Simulation summary

Within r2SCAN+rVV10, hexagonal CsYI3 (P63/mmc, hexagonal) is found to have a net magnetic moment μ of 0.00 μB per atom.
LiReO3 (Pnma) was studied in r2SCAN, where its net magnetic moment μ equals 0.00 μB per atom.
NaCl (I4/mmm) was studied in r2SCAN, where its net magnetic moment μ equals 0.00 μB per atom.
Within r2SCAN+U, tetragonal Li2La2Ti3O10 (I4/mmm, tetragonal) is found to have a net magnetic moment μ of 0.00 μB per atom.
tetragonal CsCoFeO4 (I-4, tetragonal) was studied in r2SCAN+U, where its net magnetic moment μ equals 0.00 μB per atom.
cubic Li2CuSb (F-43m, cubic) was studied in r2SCAN, where its net magnetic moment μ equals 0.00 μB per atom.
Within r2SCAN, orthorhombic SrVMnB6 (Imm2, orthorhombic) is found to have a net magnetic moment μ of 0.00 μB per atom.
Cs2Ba9Se9 (I4/mmm) was studied in r2SCAN, where its net magnetic moment μ equals 0.04 μB per atom.
Within r2SCAN, tetragonal BaCaAuBi (P4/nmm, tetragonal) is found to have a net magnetic moment μ of 0.00 μB per atom.
Within r2SCAN, tetragonal Ba4Bi2O (I4/mmm, tetragonal) is found to have a net magnetic moment μ of 0.00 μB per atom.
trigonal FePd2 (P-3m1, trigonal) was studied in r2SCAN, where its net magnetic moment μ equals 1.27 μB per atom.
tetragonal MnZrF6 (P42/m, tetragonal) was studied in r2SCAN+U, where its net magnetic moment μ equals 0.00 μB per atom.
Within r2SCAN, TiCrB2 (Amm2) is found to have a net magnetic moment μ of 0.00 μB per atom.
cubic Rb2CaMgF6 (Fm-3m, cubic) was studied in PBE, where its net magnetic moment μ equals 0.00 μB per atom.
Within r2SCAN, trigonal LiCrS2 (P-3m1, trigonal) is found to have a net magnetic moment μ of 0.00 μB per atom.
Within r2SCAN, hexagonal Lu3RhAg2Al3 (P-62m, hexagonal) is found to have a net magnetic moment μ of 0.00 μB per atom.
Within PBE, tetragonal Ta6IrSi2 (I4/mcm, tetragonal) is found to have a net magnetic moment μ of 0.00 μB per atom.
monoclinic CoFeHTeO6 (Pc, monoclinic) was studied in r2SCAN+U, where its net magnetic moment μ equals 0.20 μB per atom.
defect chalcopyrite ZnGa2S4 was studied in HSEsol, where its net magnetic moment μ equals 0.00 μB per atom.
trigonal Ca6Au2N3Cl (P-3m1, trigonal) was studied in r2SCAN, where its net magnetic moment μ equals 0.00 μB per atom.
Within PBE, Cr2WTe6 (P21/m) is found to have a net magnetic moment μ of 0.00 μB per atom.
Within r2SCAN, tetragonal Lu2Pd2Sn (P4/mbm, tetragonal) is found to have a net magnetic moment μ of 0.00 μB per atom.
monoclinic Mn(HCO3)2 (C2/c, monoclinic) was studied in r2SCAN+U+rVV10, where its net magnetic moment μ equals 0.00 μB per atom.
trigonal HfSnCl6 (P-31c, trigonal) was studied in r2SCAN+rVV10, where its net magnetic moment μ equals 0.00 μB per atom.